According to DFT (PBEsol), the (0001) surface plane of alpha-quartz silicon(IV) oxide [P3221, no. 154] (7.3 Å film) has an electron affinity of 4.9 eV. When SiO2 (amorphous) is measured, the electron affinity is 0.9 eV (300 K, approximate).
At the PBE+D4 level, the (010) surface plane of monoclinic Cs2O6BrCl [Cm, no. 8] (6.4 Å film) shows an electron affinity of 2.1 eV.
According to DFT (PBEsol), the (100) surface of SnGeSi [Imm2] (8.3 Å film, hydrogen-capped) has an electron affinity of 3.7 eV.
At the HSE06@PBE level, a nanosheet of rhombohedral dibismuth triselenide (2 layers) shows an electron affinity of 4.9 eV.
At the r2SCAN meta-GGA level, the (110) surface plane of c-boron nitride (16.6 Å film) shows an electron affinity of 3.8 eV. Experiment gives BN (cubic, F-43m) an electron affinity of -0.3 eV.
At the BLYP level, the (11-20) surface plane of rhombohedral sodium yttrium sulfide [R-3m, no. 166] (4.0 Å film) shows an electron affinity of 2.0 eV.
According to optB88-vdW, a nanosheet of orthorhombic palladium disulfide (1 layer) has an electron affinity of 4.6 eV.
According to DFT (PBEsol), the (111) surface plane of vacancy-ordered double perovskite dicesium tin hexaiodide (7.0 Å film) has an electron affinity of 5.1 eV.
At the DFT-LDA level, the (11-20) surface plane of rhombohedral Pb5S3Se2 [R-3m, no. 166] (8.5 Å film) shows an electron affinity of 3.8 eV.
According to DFT-LDA, a nanosheet of Bi3Sb3Se4Te5 (remark: doubtful) has an electron affinity of 4.7 eV.
At the HSE06@PBE level, the (010) surface plane of orthorhombic yttrium orthoniobate [Imm2, no. 44] (13.2 Å film) shows an electron affinity of 2.4 eV.
At the rev-vdW-DF2 level, a nanosheet of 2H-WSSe (3 layers) (remark: doubtful) shows an electron affinity of 3.4 eV.